Computed values

ZnBeS2 [Pna21] / DFT-r2SCAN / net magnetic moment μ: 0.00 μ_B/atom
Lu₂MgNiCd [No. 38] / DFT-r2SCAN / net magnetic moment μ: 0.00 μ_B/atom
SbOBr [P4/nmm] / r2SCAN+rVV10 / net magnetic moment μ: 0.00 μ_B/atom
K₂YNpO₆ [No. 225] / DFT-r2SCAN / net magnetic moment μ: 0.00 μ_B/atom
NaBOTe [No. 36] / r2SCAN+rVV10 / net magnetic moment μ: 0.00 μ_B/atom
Rh17Ge22 [I-42d] / DFT-r2SCAN / net magnetic moment μ: 0.00 μ_B/atom
scheelite-type HfSiO4 [I41/a] / DFT-r2SCAN / net magnetic moment μ: 0.00 μ_B/atom
TlAc2I2 [P-3m1] / rev-vdW-DF2 / net magnetic moment μ: 0.00 μ_B/atom
Nb₅As₄ [No. 87] / DFT-PBE / net magnetic moment μ: 0.00 μ_B/atom
Sc2Ni3Sn2 [P-4m2] / DFT-r2SCAN / net magnetic moment μ: 0.00 μ_B/atom
YPt₂B₂C [No. 139] / DFT-r2SCAN / net magnetic moment μ: 0.00 μ_B/atom
CaIn2S4 [Fd-3m] / DFT-r2SCAN / net magnetic moment μ: 0.00 μ_B/atom
KNO₂ [No. 44] / r2SCAN+rVV10 / net magnetic moment μ: 0.00 μ_B/atom
CaPd₆Bi [No. 139] / DFT-r2SCAN / net magnetic moment μ: 0.00 μ_B/atom
Si₁₇P₁₀S₃ [No. 6] / DFT-r2SCAN / net magnetic moment μ: 0.00 μ_B/atom
ZnSbO₂Br [No. 63] / r2SCAN+D4 / net magnetic moment μ: 0.00 μ_B/atom
Ca₃GeO₅ [No. 186] / DFT-r2SCAN / net magnetic moment μ: 0.00 μ_B/atom
ThNi [No. 62] / r2SCAN+rVV10 / net magnetic moment μ: 0.07 μ_B/atom
Zn4In3Al5Se16 [P-4] / r2SCAN+rVV10 / net magnetic moment μ: 0.00 μ_B/atom
TiO₂ [No. 59] / rev-vdW-DF2 / net magnetic moment μ: 0.00 μ_B/atom
CrFeB2 [Amm2] / DFT-r2SCAN / net magnetic moment μ: 0.70 μ_B/atom
TlPb₂O₂Cl₃ [No. 12] / r2SCAN+rVV10 / net magnetic moment μ: 0.00 μ_B/atom
LiErS₂ [No. 166] / DFT-r2SCAN (remark: 4f moments left out) / net magnetic moment μ: 0.00 μ_B/atom
BaTiN2 [P4/nmm] / DFT-r2SCAN / net magnetic moment μ: 0.00 μ_B/atom